Zr2CN in #15 was studied in LDA (VWN), where its density of states N(E) averaged over approximately EF ± 0.4 eV equals 0.264 states/eV per atom. Within PBEsol, α-iron sesquioxide in #167 (non-spin-polarized) is found to have a density of states N(E) averaged over approximately EF ± 0.4 eV of 1.247 states/eV per atom and an energy relative to the ferromagnetically initialized state of 127.3 meV per Fe atom. Within PBEsol, ordered Ge0.5SiSn0.5C in #156 ((0001) biaxial strain, ε = +1.5%) is found to have a density of states N(E) averaged over approximately EF ± 0.4 eV of 0.103 states/eV per atom, an energy relative to the unstrained structure of 5.650 meV atom⁻¹ and a mean biaxial stress (tension positive) of 3.870 GPa. the zirconium niobium nitride ZrNbN2 in #156 was studied in PBE, where its density of states N(E) averaged over approximately EF ± 0.4 eV equals 0.395 states/eV per atom. the cobalt boride Co4B3 in #15 was studied in PBEsol, where its density of states N(E) averaged over approximately EF ± 0.4 eV equals 1.003 states/eV per atom, its spin polarisation of the electronic states near the Fermi level equals -17.36 % and its largest atomic spin magnetic moment equals 0.240 μ_B. Pd3Ni4Ge4Si in #107 was studied in r2SCAN, where its density of states N(E) averaged over approximately EF ± 0.4 eV equals 0.389 states/eV per atom. Within PBE, HfSi in Cmcm is found to have a density of states N(E) averaged over approximately EF ± 0.4 eV of 0.499 states/eV per atom and an E − E(Pnma) of 362.0 meV atom⁻¹. Within revTPSS, the platinum bismuth antimonide Pt4Bi7Sb in #146 is found to have a density of states N(E) averaged over approximately EF ± 0.4 eV of 0.341 states/eV per atom. Within PBEsol, SrInPb intermetallic in #62 is found to have a density of states N(E) averaged over approximately EF ± 0.4 eV of 0.400 states/eV per atom. Within PBE+D3(BJ), the niobium tungsten molybdenum selenide NbW2MoSe8 in #156 is found to have a density of states N(E) averaged over approximately EF ± 0.4 eV of 0.218 states/eV per atom. Within PBEsol, TiTaNbCo9 intermetallic in #99 ((110) biaxial strain, ε = -1.5%) is found to have a density of states N(E) averaged over approximately EF ± 0.4 eV of 1.119 states/eV per atom, an energy relative to the unstrained structure of 9.002 meV atom⁻¹ and a mean biaxial stress (tension positive) of -8.313 GPa. Within PBEsol, spinel ZFO (non-spin-polarized) (remark: doubtful) is found to have a density of states N(E) averaged over approximately EF ± 0.4 eV of 1.162 states/eV per atom and an energy relative to the ferromagnetically initialized state of -142.8 meV per Fe atom. Within r2SCAN, the lead ruthenium sulfide PbRuS4 in #65 is found to have a density of states N(E) averaged over approximately EF ± 0.4 eV of 0.676 states/eV per atom and a largest atomic spin magnetic moment of 1.123 μ_B. the zirconium cobalt germanide ZrCo6Ge6 in #191 ((11-20) biaxial strain, ε = +1.6%) was studied in WC, where its density of states N(E) averaged over approximately EF ± 0.4 eV equals 0.816 states/eV per atom, its energy relative to the unstrained structure equals 8.051 meV atom⁻¹ and its mean biaxial stress (tension positive) equals 5.943 GPa. Within LDA, NbW intermetallic in #141 is found to have a density of states N(E) averaged over approximately EF ± 0.4 eV of 0.692 states/eV per atom. Within RPBE, LiNiSSe in #156 is found to have a density of states N(E) averaged over approximately EF ± 0.4 eV of 0.601 states/eV per atom.